Q: What does r²SCAN give for a rhenium atom occupying a strontium lattice site (Re_Sr) (6-fold site) in Sr3SiO5 in P4/ncc, no. 130 (1 of 12 replaced)?
A: The energy of substitution is 7.73 eV.

Q: What does LDA give for a germanium atom occupying a silicon lattice site (Ge_Si) in Sc3SiC in Pm-3m, no. 221 (1 of 7 replaced) (remark: doubtful: it includes the strain energy of another functional's geometry)?
A: The energy of substitution is -0.32 eV.